First-principles data

Crystal	Space group	System	Functional	Remark	Result
W (110), bare	-	tricarbonyl(trimethylenemethane)ruthenium adsorbed on a full inhibitor layer of butanethiol (bound by BuSH → C4H9* + S* + ½ H2; 2.7 per nm²), less one molecule per cell,, surface cell area 1.48 nm²	transition-state theory on optB88-vdW//r2SCAN+rVV10	not checked against measurements; the inhibitors move aside, over an unknown barrier; with estimated vibrations	Arrhenius activation energy of molecular desorption (250 °C) 3.66 eV; log10 of the rate constant of molecular desorption in s⁻¹ (150 °C) -23.4; log10 of the rate constant of molecular desorption in s⁻¹ (250 °C) -15.0; log10 of the rate constant of molecular desorption in s⁻¹ (350 °C) -9.4
free pair of neutral cobalt and tantalum atoms	-	lowest state identified, atoms colliding head-on, vs. initial relative kinetic energy	scalar-relativistic CCSD(T)	not checked against measurements	distance of closest approach (at 300 eV) 0.841 Å
Zn_Si defect 2.3 Å beneath the Mo/Si-terminated tetragonal MoSi2(110) surface	-	-	r2SCAN+rVV10 on rescaled rev-vdW-DF2 geometries	the same calculation in rev-vdW-DF2 missed its lab check on pure metals	substitution energy (Zn taken from solid Zn, Si returned to solid Si) 1.32 eV; segregation energy (from the like site 4.5 Å deep, negative if this site is favored) 0.10 eV
Sn at the Σ5 (310)[001] symmetric tilt grain boundary in fcc Au	-	one solute atom per 0.54 nm²	r2SCAN meta-GGA	not checked against measurements	free-surface segregation energy from a substitutional site in bulk Au (negative if bound) (solute at its most stable site on either fracture surface) -1.11 eV
TiN	Fm-3m	vacancy-assisted aluminum migration, on the Ti sublattice, in a pair with one Ti vacancy	PBEsol on r2SCAN geometries	not checked against measurements	solute-vacancy binding energy (positive if they attract) 0.10 eV
Mo(NMe2)4 adsorbed on α-cristobalite SiO2(101) with 2.4 OSiMe3 and 2.4 OH per nm²	-	intact molecule, surface coverage 0.61 nm^-2	ωB97M-V//r2SCAN+rVV10	not checked against measurements; one of several forms of this termination	adsorption energy (negative if bound) -0.71 eV
gas-phase protolysis WH2Cp2 + HI → WH2CpI + CpH	-	-	PW6B95-D3(BJ)//ωB97X-D3(BJ)	the same calculation in ωB97M-V missed its lab check on activation energies; the saddle lies below the separated products	activation enthalpy at 298 K (from separated reactants, singlet path) 78.9 kJ/mol
ligand exchange [Ti(H2O)6]³⁺ + Cl⁻ → [TiCl(H2O)5]²⁺ + H2O in water	-	-	ωB97M-V/SMD//B3LYP-D4 with 12 explicit outer waters	this method missed its lab check; the method's mean absolute error on like measurements is 1.8 log units	log10 of the binding constant at 25 °C -1.9; standard Gibbs energy of reaction at 25 °C 11.0 kJ/mol
w-Al0.75Sc0.25N:Ga with Ga at 8.33% of cation sites	-	(0001) film, -3% biaxial strain, one Al32Sc12Ga4N48 SQS	r2SCAN+rVV10	-	effective coordination number of N 3.8; mean bond length of N 1.910 Å
HfSi2	Cmcm	off-stoichiometric, +0.2 at.% Si	r2SCAN + transition-state theory with r2SCAN vibrations	this method missed its lab check on diffusion in compounds; a lower path may exist	Arrhenius activation energy at 300 °C of the net-transport (not tracer) diffusivity of whole formula units (along a) 3.72 eV; log10 of the net-transport (not tracer) diffusivity of whole formula units in cm²/s at 100 °C (along a) -51.5; log10 of the net-transport (not tracer) diffusivity of whole formula units in cm²/s at 300 °C (along a) -34.0; log10 of the net-transport (not tracer) diffusivity of whole formula units in cm²/s at 400 °C (along a) -29.1; prefactor of the net-transport (not tracer) diffusivity of whole formula units (along a) 0.06 cm²/s; activation volume of the net-transport (not tracer) diffusivity of whole formula units (along a) 1.18 atomic volumes
bare (001) face of TiSi2 in the C54 structure (Strukturbericht notation)	-	tetrakis(dimethylamido)hafnium adsorbed on a full inhibitor layer of aniline (bound by aniline → C6H6N* + H*; 4.5 per nm²), surface cell area 1.57 nm²	r2SCAN+rVV10	not checked against measurements; the slab has a lower form	molecular adsorption energy (negative if bound) -0.65 eV
SiClF2 adsorbed on Co/Si-terminated CoSi(100)	-	-	optB88-vdW//rev-vdW-DF2	the same calculation in rev-vdW-DF2 missed its lab check	formation energy (against HF(g), SiH4(g), HCl(g) and H2(g)) -4.73 eV
4-formula-unit SrTiO3 perovskite supercell with 1 Ba substituted for Sr	-	(111) film at -2% biaxial strain, space group Pm, pseudocubic axes a ≤ b ≤ c	r2SCAN+rVV10	this method missed its lab check; functionals disagree on how polar it is; for one orientation of the dopants; the cell is polar, so this may be a frozen ferroelectric's response; r2SCAN+rVV10 missed a lab check of how strain shifts anatase's soft mode; omits the quantum motion that keeps real SrTiO3 non-polar	soft-mode frequency along a 67 cm-1; soft-mode frequency along b 67 cm-1; soft-mode frequency along c 67 cm-1; soft-mode share of the ionic permittivity along a 0.49; soft-mode share of the ionic permittivity along b 0.48; soft-mode share of the ionic permittivity along c 0.48
amorphous HfO2 with 6.7 OH per nm²	-	band of the Hf-O stretch of OH bonded to Hf (3 modes per cell), 1.2 nm² cell	DFT (PBEsol)	such values missed their lab check in r2SCAN+rVV10; one small patch, and a learned potential made the glass	harmonic wavenumber (intensity-weighted mean) 544 cm-1
Sn single atom + V_Se(top) in free-standing 1H-MoSe2 monolayer	-	in its adsorbed configuration, reached from the upper face	r2SCAN+rVV10	this method missed its lab check	height above the sheet's mid-plane 2.30 Å
first transition state encountered when HF and H3O⁺ jointly cleave the In-O bond of In(OH)2(H2O)-OIn(OH)2(H2O) (a cluster representing In2O3) in aqueous solution	-	3 further explicit waters, etchant at 1 mol/L, its parts already together, a path on which the metal first binds the new group; at this point: In-F forms	B3LYP-D4/C-PCM	-	In-O distance (bond to the leaving group) 2.097 Å; magnitude of the imaginary frequency 108 cm-1; In-F distance (forming bond) 2.769 Å; angle between the forming bond and the bond to the leaving group 74 degrees
the aqueous conversion of [Ce(HO2)3(H2O)4]⁺ (roughly bicapped square antiprismatic, singlet, ligand bound by 3 O and 3 OH, protonated at coordinated O ×3) to [Ce(HO2)3(H2O)3]⁺ (tricapped trigonal prismatic, singlet, ligand bound by 3 O and 3 OH, protonated at coordinated O ×3)	-	balanced by liquid water; ligand, in any protonation state: peroxide	r2SCAN-D4/SMD//B3LYP-D4 with no outer waters	not checked against measurements	standard Gibbs energy change at 25 °C 2.5 kJ/mol
an O vacancy near the interface of SiO2 on Si0.5Ge0.5(001) strained to Si	-	0.7 Å into the amorphous SiO2 from interface 2, at a site bonded to 2 Si	HSE06 hybrid DFT	one site in one model; one charge is only metastable; includes a wider rearrangement of the stack; the carrier is trapped on other atoms nearby; not converged with the cell's size; this method missed its lab check	transition level above valence band of Si0.5Ge0.5 (0/-2) 1.54 eV; transition level below conduction band of Si0.5Ge0.5 (0/-2) -0.80 eV; transition level above valence band of amorphous SiO2 (0/-2) 6.17 eV; transition level below conduction band of amorphous SiO2 (0/-2) 1.31 eV; transition level above valence band of Si0.5Ge0.5 (-1/-2) 0.93 eV; transition level below conduction band of Si0.5Ge0.5 (-1/-2) -0.20 eV
Ni	Fm-3m	nitrogen hopping between interstitial positions, path: the lowest for long-range travel	DFT (PBEsol)	the same calculation in RPBE missed its lab check	migration volume (positive if pressure raises the barrier) 1.8 Å³; slope of the migration barrier with tensile biaxial strain in the (111) plane (minimum over orientations) -178 meV/%; slope of the migration barrier with tensile biaxial strain in the (111) plane (maximum over orientations) 11 meV/%; slope of the migration barrier with tensile strain under uniaxial stress along [100] -7 meV/%
MoCl5/InP(110) adsorption system with a bare substrate	-	intact molecule, surface coverage 0.68 nm^-2	r2SCAN+rVV10	partly dissociated, with a bond stretched by over 18%	net Bader charge on the adsorbate -1.08 e; vacuum level shift on adsorption 0.75 eV; magnitude of the adsorbate's Hirshfeld spin moment 2.00 μB
SiH3Cl* on Ni/Si-terminated NiSi(111)	-	-	detailed balance with unit sticking on rev-vdW-DF2	this method missed its lab check on binding energies	log10 of the desorption rate constant in s⁻¹ (200 °C) 11.6; log10 of the desorption rate constant in s⁻¹ (300 °C) 12.1; log10 of the desorption rate constant in s⁻¹ (400 °C) 12.4
CpH adsorbed on Al-terminated RuAl(100)	-	-	optB88-vdW//rev-vdW-DF2	the same calculation in rev-vdW-DF2 missed its lab check	adsorption energy (negative if bound) -1.57 eV; formation energy (against CH4(g) and H2(g)) 4.40 eV
H-terminated Ge(100)-(2×1) (one H per dimer atom)	-	etch step (*Ge)GeF3 + HF(g) + HF(g) → *GeH + GeF4(g) + HF(g) (HF breaking the last Ge-Ge back bond, with a second HF as the proton's relay; once the site has reacted with 2 HF), cell area 1.28 nm²	HSE06-D3(BJ)//r2SCAN+rVV10	not checked against measurements; may include the relief of strain in an etched pit; other bonds change too	reaction energy (from the separated reactants to the separated products) 1.70 eV
gaseous [B(SH)3]2	-	-	PBE0-D3(BJ)	-	B-S distance (centre to ligand) 1.801 Å; intrinsic atomic orbital charge on the central B -0.16 e; Bader charge on the central B 1.74 e; distance between the two central atoms 4.011 Å
aqueous cleavage of the B-O bond of B(OH)2-OSi(OH)3 (a cluster model of borosilicate glass) by NH2OH (by its O)	-	associative pathway, 3 additional explicit waters, etchant concentration 1 mol/L	LC-ωPBE-D3(BJ)/SMD//B3LYP-D4	this method missed its lab check	Gibbs energy of the product complex relative to the separated reactants (25 °C) 7.3 kJ/mol
acetic acid adsorbed on Si(100)-(2×1), with one H on each dimer atom	-	intact molecule, surface coverage 0.85 nm^-2	ωB97M-V//r2SCAN+rVV10	not checked against measurements; at best metastable, as a reacted form is lower in r2SCAN+rVV10	adsorption energy (negative if bound) -0.44 eV
Al(CH3)Br(ads) → Al(CH3)(ads) + Br(ads) on Al3Sc(111) with mixed Al/Sc termination	-	-	r2SCAN+rVV10//rev-vdW-DF2	this method puts whole depositions too far uphill	reaction energy (each species adsorbed separately) -0.10 eV
monoclinic (P21/c) ZrO2 with Cr on 18.8% of the cation sites and compensating vacancies on 4.69% of the O sites	-	stress-free, one quasi-random Zr26Cr6O61 cell	DFT (PBEsol)	not checked against measurements	shortest edge of the pseudocubic cell 5.099 Å; middle edge of the pseudocubic cell 5.117 Å; longest edge of the pseudocubic cell 5.265 Å
one V atom on free-standing monolayer 1H-WS2 with a vacancy of one W and all its six S neighbours	-	where it lands	r2SCAN+rVV10	-	Bader charge of V 0.94 e; Hirshfeld moment of V 2.35 μB; net spin moment 1 μB; shortest V-W distance 3.00 Å
gas-phase reaction Zr(NH2)(OMe)3 → Zr(OMe)3 + NH2	-	-	PBE0-D3(BJ)	-	Zr-N distance to the leaving ligand in the reactant 2.052 Å; total Wiberg-Mayer bond order to the leaving ligand 0.98; relaxed force constant of the bond that breaks 287 N/m; Bader charge on the leaving ligand in the reactant -0.63 e; electronic dissociation energy to unrelaxed fragments 432 kJ/mol
AlCl2(ads) → AlCl(ads) + Cl(ads) on IrAl(110) with mixed Al/Ir termination	-	-	RPBE//rev-vdW-DF2	-	activation barrier from the adsorbed reactant 0.34 eV
clean a-Al2O3 surface	-	MoF6 adsorbed, surface cell area 1.11 nm²	ωB97M-V//r2SCAN+rVV10	not checked against measurements; one patch of a glass that a learned potential made; the adsorbed molecule has a nearly broken bond	molecular adsorption energy (negative if bound) -2.52 eV